r²SCAN+rVV10 predicts that the reaction Si2Cl6(g) → SiCl3* + SiCl3* (dissociative adsorption) at two neighbouring rebonded atoms at a step's foot (bare Si and bare Si) on stepped silicon (001)-(2×1) surface, rebonded SB edge structure, all other surface sites capped by H (4.73 nm² cell) has a change in the pre-reaction adsorption energy on including ZPE of 0.01 eV and a zero-point correction to ΔE<sub>rxn</sub>, from the separated reactants to the product of 0.04 eV.